crystal  system  theory  remark  result
α-cristobalite SiO2(101) surface with 4.9 single silanols/nm²  etch step (*O)2TiF2 + HF(g) + H2O(g) → (*O)TiF3 + *OH + H2O(g) (HF breaking the Ti-O back bond, with H2O as the proton's relay; once the site has reacted with 1 HF; Ti in place of the reacting Si atom; the site also has a dative bond to *OH), 1.63 nm² cell  transition-state theory on rev-vdW-DF2//r2SCAN+rVV10  r2SCAN+rVV10 missed its lab check on barriers; the products lie above the transition state  log10 of the rate constant of crossing the barrier in s⁻¹ (from the adsorbed state, 25 °C) 1.9; log10 of the rate constant of crossing the barrier in s⁻¹ (from the adsorbed state, 250 °C) 7.1; log10 of the rate constant of crossing the barrier in s⁻¹ (from the adsorbed state, 600 °C) 9.8
Si(111), with one H on each top Si atom  etch step (*Si)SiHF2 + HF(g) + H2O(g) → *SiH + H2O(g) + SiHF3(g) (HF breaking the last Si-Si back bond, with H2O as the proton's relay), 1.15 nm² cell  transition-state theory on HSE06-D3(BJ)//r2SCAN+rVV10  r2SCAN+rVV10 missed its lab check on barriers  log10 of the rate constant of crossing the barrier in s⁻¹ (from the adsorbed state, 25 °C) -7.1; log10 of the rate constant of crossing the barrier in s⁻¹ (from the adsorbed state, 250 °C) 0.5; log10 of the rate constant of crossing the barrier in s⁻¹ (from the adsorbed state, 600 °C) 4.5
otherwise clean Si0.5Ge0.5(001)-(2×1) coherently strained to Si (−2.0% strain)  reaction Cl* + H* → HCl(g) (recombinative desorption) at neighbouring atoms of two dimers in one row (Ge-Cl and Ge-H), 2.36 nm² cell  transition-state theory on RPBE//r2SCAN+rVV10  r2SCAN+rVV10 missed its lab check on barriers; one random arrangement of the alloy; the products lie above the transition state; the saddle may be that of another motion  log10 of the rate constant of crossing the barrier in s⁻¹ (400 °C) 6.0; log10 of the rate constant of crossing the barrier in s⁻¹ (600 °C) 7.9; log10 of the rate constant of crossing the barrier in s⁻¹ (800 °C) 9.1; log10 of the rate constant of crossing the barrier in s⁻¹ (1000 °C) 10.0